First-principles data

Compound; Symmetry; Case; Method; Remark; Result
Hf2SnGeO8; No. 10; neutral Ge-on-Hf antisite, 24-atom supercell, elemental reference states; rev-vdW-DF2; doubtful: it includes the strain energy of another functional's geometry; formation energy E_f 6.11 eV
Fr2NbBr6; Fm-3m; (110) surface, 11.4 Å film; HISS; -; work function φ 4.70 eV
Mg2YGa4 (100); No. 15; 8.1 Å thick layer; r²SCAN; -; electronic density of states near the Fermi level (within about 0.2 eV) 0.455 states/eV per atom
SbAsP6; No. 146; -; r²SCAN; -; compression modulus 40 GPa
ZrTi3C2; No. 164; neutral Zr-on-Ti antisite, 36-atom supercell, elemental reference states; rev-vdW-DF2; doubtful: it includes the strain energy of another functional's geometry; formation energy E_f 0.17 eV
NaCu4Se3S; No. 156; -; AM05; doubtful: it includes the strain energy of another functional's geometry; E_f -0.26 eV atom⁻¹
ScCuOS; No. 129; -; GGA-PBEsol; -; E_f -1.96 eV atom⁻¹
TiPdIn; -; (10-10) film, about 8 Å thick, with Zn for the outermost In; optB88-vdW; -; work function φ 4.96 eV
BaPdS2 (110); No. 63; 17.0 Å thick layer; HSEsol; -; calculated lowest direct bandgap 1.525 eV
HgO; P3221; H substituting for O, 8.33% H; r²SCAN+D3(BJ); -; "unit-cell edge length a 3.570 angstrom; c-axis lattice parameter 8.816 angstrom; average distance from the dopant site to its 2 nearest neighbors 1.788 angstrom; per-atom volume change ΔV/V_0 -0.474 %"
Ba2Mg4InGa3; No. 115; Zn dopant on a Mg site (site 2 of 3), 1 of 16 replaced; LDA; doubtful: it includes the strain energy of another functional's geometry; energy of substitution 0.22 eV
YInSe3; No. 11; -; SevenNet-0 (machine-learned potential); -; "shear modulus (VRH average) 7.80 GPa; E_Hill 20.44 GPa; Hill-averaged Poisson ratio 0.310; polycrystalline P-wave velocity 2.496 km s⁻¹; transverse sound velocity v_t of the polycrystalline aggregate 1.310 km s⁻¹; Debye temperature from elastic wave velocities 137.1 K"
BaSr3PBr5; No. 44; -; MACE-MPA-0+D3(BJ) (machine-learned potential); -; Debye temperature from elastic wave velocities 201.4 K
MnFeS2; No. 115; isolated sheet, 1 monolayer; PBEsol+DMFT; -; "maximum long-time d-shell magnetic moment in the paramagnetic phase 2.622 μB; largest equal-time local magnetic moment of any d shell 3.122 μB"
HfTaS2Se2; -; vanadium dopant on a Hf site in a sheet, 1 of 6 replaced; GGA-PBEsol; doubtful: the moment doesn't fit the electron count, so bands are partly filled on this k-mesh; "total magnetic moment per cell 1.171 μB; largest atomic spin magnetic moment 1.181 μB"
Hf4CuP (101); No. 124; 4.0 Å thick layer; r²SCAN; -; work function φ 3.66 eV